ScRhCoIn (space group F-43m), neutral Sc vacancy, 32-atom cell; HSE12; density of states within about 0.4 eV of the Fermi energy: 0.218 states/eV per atom
U2Rh2In (space group P4/mbm), Pt substituting for Rh, 12.5% Pt; GGA-PBEsol; density of states within about 0.4 eV of the Fermi energy: 2.268 states/eV per atom; spin polarization near EF: 51.27 %; cell spin magnetic moment: 10.98 μ_B; max. atomic spin moment ms: 1.262 μ_B
Co2Pt2Ni3 (space group R-3m); r2SCAN+rVV10; density of states within about 0.4 eV of the Fermi energy: 1.034 states/eV per atom; spin polarization near EF: -70.97 %; max. atomic spin moment ms: 2.069 μ_B
BaAg12 (space group C2/m), neutral Ag vacancy (site 1 of 3), 26-atom cell; r²SCAN; density of states within about 0.4 eV of the Fermi energy: 0.272 states/eV per atom
BaCaZnIn (space group F-43m); optB88-vdW; density of states within about 0.4 eV of the Fermi energy: 0.750 states/eV per atom
CuCN2 (space group Cmcm), two-dimensional structure, 1 layer; r2SCAN+D3(BJ); density of states within about 0.4 eV of the Fermi energy: 0.314 states/eV per atom
SrAg6Zn6 (space group C2/m), neutral Ag vacancy (site 1 of 3), 26-atom cell; GGA-PBEsol; density of states within about 0.4 eV of the Fermi energy: 0.351 states/eV per atom
BaCo2Si2 (space group I4/mmm), Ni on the Si site, 1 in 10; HSE (remark: doubtful: this method may have relaxed the cell to another structure than the given one); density of states within about 0.4 eV of the Fermi energy: 0.330 states/eV per atom
ScFeZn4 (space group F-43m), neutral Sc vacancy, 24-atom cell; HSE; density of states within about 0.4 eV of the Fermi energy: 0.227 states/eV per atom; spin polarization near EF: -29.63 %; cell spin magnetic moment: 7.313 μ_B; max. atomic spin moment ms: 2.963 μ_B
ZrTa2 (space group Fd-3m), neutral Zr vacancy, 24-atom cell; HSE03; density of states within about 0.4 eV of the Fermi energy: 1.144 states/eV per atom
Zr4Ta2Si3C2 (space group C2); r²SCAN; density of states within about 0.4 eV of the Fermi energy: 0.384 states/eV per atom; GH: 53.55 GPa; VRH Young's modulus: 141.3 GPa; mixing energy relative to Zr4Ta2C5 and Zr4Ta2Si5 in the C2/m structure: 208.2 meV atom⁻¹; isotropic Poisson ratio (VRH): 0.319; vL (polycrystal): 5.224 km/s
Ca2LaN2 (space group C2/m); vdW-DF-cx; density of states within about 0.4 eV of the Fermi energy: 0.209 states/eV per atom
BaZn2AlSn (space group I4mm), In on the Al site, 1 in 5; HSE; density of states within about 0.4 eV of the Fermi energy: 0.286 states/eV per atom
primitive tetragonal YRh4B4, S on the B site, 1 in 16; r²SCAN; density of states within about 0.4 eV of the Fermi energy: 0.361 states/eV per atom
Y3GaN (space group Pm-3m); HISS; density of states within about 0.4 eV of the Fermi energy: 0.355 states/eV per atom
Ta3Si (space group P1), Ti on the Ta site (4-fold site), 1 in 24; HSE; density of states within about 0.4 eV of the Fermi energy: 0.480 states/eV per atom
CuAg (space group Pmma); SCAN; density of states within about 0.4 eV of the Fermi energy: 0.308 states/eV per atom
Nb2Mn3Pt (space group P63/mmc), Pd on the Pt site, 1 in 6; r²SCAN; density of states within about 0.4 eV of the Fermi energy: 0.912 states/eV per atom
BaAg3In4 (space group P4/mmm), neutral Ag vacancy (8-fold site), 32-atom cell; HSE12; density of states within about 0.4 eV of the Fermi energy: 0.378 states/eV per atom
A15 Nb3Ga (space group Pm-3n); LAK; density of states within about 0.4 eV of the Fermi energy: 1.138 states/eV per atom
TiTa3V8 (space group P3m1), neutral V vacancy (site 2 of 4), 36-atom cell; HSE; density of states within about 0.4 eV of the Fermi energy: 0.879 states/eV per atom
CaFe6Ge6 (space group P6/mmm), Mo on the Fe site, 1 in 18; GGA-PBEsol (remark: doubtful); density of states within about 0.4 eV of the Fermi energy: 0.703 states/eV per atom; spin polarization near EF: 9.89 %; cell spin magnetic moment: 0.393 μ_B; max. atomic spin moment ms: 1.788 μ_B
Zr2Ti3CrN6 (space group Amm2), neutral N vacancy (site 5 of 6), 24-atom cell; r²SCAN; density of states within about 0.4 eV of the Fermi energy: 0.379 states/eV per atom; spin polarization near EF: -2.68 %; cell spin magnetic moment: 5.812 μ_B; max. atomic spin moment ms: 3.144 μ_B
CaCuO2 (space group P4/mmm), Zr substituting for Ca, 1 in 8; GGA-PBEsol; density of states within about 0.4 eV of the Fermi energy: 0.162 states/eV per atom
IrRh6Pd (space group P4/mmm); HSE; density of states within about 0.4 eV of the Fermi energy: 0.882 states/eV per atom
WRhNi2 (space group P4/mmm); mBEEF; density of states within about 0.4 eV of the Fermi energy: 1.025 states/eV per atom
Ge3Si (space group R-3), neutral Ge interstitial, 64-atom cell; GFN1-xTB (tight binding) (remark: doubtful: the cell, or its vacuum, may be too small for this result); density of states within about 0.4 eV of the Fermi energy: 0.267 states/eV per atom
TiIrO4 (space group Pmn21), neutral Ir vacancy, 48-atom cell; HSE (remark: doubtful: the average over energy may be far from the value at the Fermi level itself, and can even change the other way); density of states within about 0.4 eV of the Fermi energy: 0.179 states/eV per atom
Sb10Se3 (space group R-3m), S on the Se site (6-fold site), 1 in 12; rVV10; density of states within about 0.4 eV of the Fermi energy: 0.172 states/eV per atom
ordered Al0.5In0.5 (space group Pmma); vdW-DF3-opt1; density of states within about 0.4 eV of the Fermi energy: 0.445 states/eV per atom
LaAlGe (space group P63/mmc), neutral La vacancy (site 2 of 2), 48-atom cell; v2-sregTM; density of states within about 0.4 eV of the Fermi energy: 0.314 states/eV per atom
HfTa2Nb3C6 (space group P3m1), Ge on the C site (site 5 of 6), 1 in 24; GGA-PBEsol; density of states within about 0.4 eV of the Fermi energy: 0.316 states/eV per atom